Simulation summary

Compound, Case, Functional, Remark, Result
La in place of Hf paired with a vacancy of O at the 180° domain wall on (010) in polar orthorhombic (Pca21) HfO2, "with the tetragonal pattern kept and the polar layers in register, charge +1, defect at (0, 0, 0) and (0.25, -0.25, 0.25) of the non-polar parent's cell, 3-fold O site, one defect per 53 Å² of wall", r²SCAN+rVV10, the defect changes its form as the wall passes, "shortest La bond length at the most stable site at the domain wall 2.33 angstrom; net atomic charge of La from Bader analysis, most stable site at the DW 2.15 e"
La impurity replacing Zr at the 180° DW on (100) in the polar o-phase (Pca2_1) of ZrO2, "wall without tetragonal-mode reversal or polar-layer shift, one q = -1 defect per 51 Å² of wall, located at (0, 0, 0) in the non-polar parent cell", r²SCAN+rVV10, -, "shortest La bond length at the most stable site at the domain wall 2.25 angstrom; net atomic charge of La from Bader analysis, most stable site at the DW 2.15 e; distance from La to its nearest bonded neighbor in the preferred domain 2.22 angstrom; Bader charge on La in the energetically favoured domain 2.14 e"
substitutional La on the Hf site with a paired O vacancy at the 180° domain boundary on the (100) plane in polar Pca2₁ Hf0.5Zr0.5O2, "tetragonal distortion pattern retained, polar layers in registry, alternating cation planes along [001], q = +1, defect pair at fractional coordinates (0, 0, 0) and (0.25, -0.25, 0.25) of the nonpolar parent, 3-coordinate O site, 51 Å² of wall per pair", r²SCAN+rVV10, the defect changes its form as the wall passes, distance from La to its nearest bonded neighbor in the preferred domain 2.18 angstrom; Bader charge on La in the energetically favoured domain 2.11 e